We ran optB88-vdW//rev-vdW-DF2 on Co(CH₂CCH₂)(CO)(ads) → Co(CH₂CCH₂)(ads) + CO(ads) on Co(0001) (remark: the same calculation in rev-vdW-DF2 missed its lab check) and found that its forward barrier E_a,fwd, referenced to the adsorbed reactant is 0.44 eV. When an O atom (bonded to 3 In and 1 Zn at 2.03 to 2.20 Å) in amorphous InGaZnO₄ quenched at 3 K/ps (non-defective cell, melt-quench realization 2) is calculated with r2SCAN with semicore states (remark: such values missed their lab check; a learned potential made the glass), the oxygen-17 quadrupolar coupling C_Q is -2.34 MHz. We ran ωB97M-V//r2SCAN+rVV10 on AsH₃ over fluorinated β-Ga₂O₃(010) bearing F at 2.9 nm⁻² in terminal and 8.7 nm⁻² in bridging sites (adsorbed without dissociation, 0.73/nm²) (remark: not checked against measurements; the surface is metastable, as it has a lower form; a bond of the surface opens) and found that its electronic adsorption energy ΔE_ads, exothermic negative is -1.16 eV. We ran rev-vdW-DF2 on an ordered monolayer of the carboxylic acid C9H18O2 (R-COOH → RCOO* + H*, R = octyl, H* on a surface anion) on bare α-Al2O3(0001) (2.56 molecules per nm², 1 per cell) (remark: this kind of calculation missed its lab check) and found that its coating thickness t (highest atom of the surface before coating to highest atom of the monolayer, H ignored) is 7.4 Å. When an isolated slab with 6 metal-atom layers built from bulk P21/c ZrO₂ in the (1̄11) orientation (Al-doped in the top cation layer, 2 Al on Zr sites and 1 oxygen vacancy per 44 Å², unpassivated) is calculated with one-shot HSE06 on r2SCAN+rVV10 orbitals and geometries (remark: not checked against measurements; the k-mesh can miss a band edge), the IE (dopant-side face) is 7.46 eV, the ionization energy (IE) on the side opposite the dopants is 7.34 eV, the EA (surface nearest the dopants) is 2.63 eV, the surface electron affinity on the side of the slab furthest from the dopant atoms is 2.52 eV and the calculated bandgap energy (counting any surface states) is 4.82 eV. We ran hybrid DFT (HSE06) on an O vacancy near the interface of amorphous SiO2 on β-Ga2O3(-201) (1.0 Å into the β-Ga2O3 from interface 1, total charge 0, reaction: the O vacancy + H2 → 2 H on its cations) (remark: one path at one site in one model; not checked against measurements) and found that its forward reaction barrier is 1.84 eV, its activation energy of the reverse reaction is 2.04 eV and its energy of reaction (final minus initial state) is -0.20 eV. When SiCl₂ adsorbed on the Si-terminated NiSi₂(111) surface is calculated with r2SCAN+rVV10//rev-vdW-DF2 (remark: the same calculation in rev-vdW-DF2 missed its lab check), the adsorbate binding energy (negative = attractive) is -2.03 eV and the E_f [HCl(g)/SiH₄(g)/H₂(g) reference] is -1.94 eV. We ran HSE06 on r2SCAN+rVV10 geometries on Ba-doped tetragonal (P42/nmc) ZrO₂ with Ba on 9.38% of cation sites and compensating vacancies on 4.69% of O sites (σ = 0, single SQS configuration, Zr₂₉Ba₃O₆₁) (remark: not checked against measurements; the polar phase is strongly distorted; the tetragonal cell is distorted, and is tetragonal only on average) and found that its energy of the highest filled state with respect to the polar Pca2_1 phase's, with the anions as the alignment reference is -0.02 eV and its conduction band minimum relative to that of the polar Pca21 phase (aligned at the anions) is -0.03 eV.